Calculated properties

DFT-PBEsol predicts that tetragonal TlInTe2 in I4/mcm (at 6 GPa) (remark: doubtful: differences from other cells or methods may come from unequal k-meshes, smearings or other settings) has a frequency of the lowest Γ-point optical mode (negative values denote imaginary frequencies) of 34.50 cm⁻¹.

DFT-r2SCAN gives rhombohedral MgHg5ZnTe7 (magnesium mercury zinc telluride) in R3m a frequency of the lowest Γ-point optical mode (negative values denote imaginary frequencies) of 13.55 cm⁻¹.

DFT-r2SCAN predicts that triclinic SnB2ZrS3O3 in P1 (in the PbB2ZrS3O3 lattice) has a frequency of the lowest Γ-point optical mode (negative values denote imaginary frequencies) of 66.29 cm⁻¹, an average ε∞ of 5.536 and a directionally averaged long-wavelength refractive index of 2.353.

PET-OMAD-S+D3(BJ) (machine-learned potential) gives rhombohedral Al5PSb4 in R3m a frequency of the lowest Γ-point optical mode (negative values denote imaginary frequencies) of 36.50 cm⁻¹, an average lattice thermal conductivity at 300 K of 19.84 W m⁻¹ K⁻¹, a basal-plane (⊥ c) lattice thermal conductivity at T = 300 K of 21.82 W m⁻¹ K⁻¹ and an average κL at 300 K (isotopically pure) of 20.09 W m⁻¹ K⁻¹.

DFT-r2SCAN gives layered lithium niobite (-2% (10-10) biaxial strain) a frequency of the lowest Γ-point optical mode (negative values denote imaginary frequencies) of 78.95 cm⁻¹, an average ε∞ of 8.334 and a directionally averaged long-wavelength refractive index of 2.887.

DFT-PBEsol predicts that SrZr2Pt2 in I4/mmm has a frequency of the lowest Γ-point optical mode (negative values denote imaginary frequencies) of 97.63 cm⁻¹, a phonon contribution to the basal-plane electrical resistivity at 300 K of 17.48 μΩ·cm, a phonon-induced electrical resistivity in the c direction at 300 K of 27.74 μΩ·cm, an electron-phonon coupling parameter of 0.226 and an electronic mean free path at T = 300 K of 10.62 nm.

DFT-r2SCAN gives monoclinic In5GaAs2P4 in C2 a frequency of the lowest Γ-point optical mode (negative values denote imaginary frequencies) of 61.96 cm⁻¹.

DFT-PBEsol predicts that rhombohedral Hg2Zn4S5Se in R3m (-1% (0001) biaxial strain) has a frequency of the lowest Γ-point optical mode (negative values denote imaginary frequencies) of 21.59 cm⁻¹.

DFT-r2SCAN predicts that NaLiCu2Br4 in I222 (remark: doubtful: it relaxed to a cell whose proportions differ from the given one's by over 8%) has a frequency of the lowest Γ-point optical mode (negative values denote imaginary frequencies) of 34.08 cm⁻¹.

DFT-PBEsol gives Rb2VCl3F in Immm (+2.4% uniaxial strain along [001], other dimensions held) (remark: not the ground state) a frequency of the lowest Γ-point optical mode (negative values denote imaginary frequencies) of 46.01 cm⁻¹.

DFT-HSE06 gives orthorhombic dicalcium stannate in Pbam (+3% (001) biaxial strain) a frequency of the lowest Γ-point optical mode (negative values denote imaginary frequencies) of 101.1 cm⁻¹.

DFT-r2SCAN predicts that hexagonal Zr2Se (zirconium selenide) in P63/mmc (+1.5% (11-20) biaxial strain) has a frequency of the lowest Γ-point optical mode (negative values denote imaginary frequencies) of 80.72 cm⁻¹.

rev-vdW-DF2 predicts that monoclinic ZrTiTe4Br4 in C2 has a frequency of the lowest Γ-point optical mode (negative values denote imaginary frequencies) of 46.83 cm⁻¹.

PET-OMat-S (machine-learned potential) predicts that YCuOSe in P4/nmm (at 5 GPa) has a frequency of the lowest Γ-point optical mode (negative values denote imaginary frequencies) of 70.77 cm⁻¹.

r2SCAN+D3(BJ) gives rhombohedral cadmium carbodiimide in R-3m ([11-20]–[1-100] shear strain: +3.6%) a frequency of the lowest Γ-point optical mode (negative values denote imaginary frequencies) of 191.7 cm⁻¹, an average ε∞ of 4.154 and a directionally averaged long-wavelength refractive index of 2.038.

PET-OMAD-S (machine-learned potential) predicts that orthorhombic Cs4AuBr3 (cesium gold bromide) in Cmmm has a frequency of the lowest Γ-point optical mode (negative values denote imaginary frequencies) of 22.91 cm⁻¹.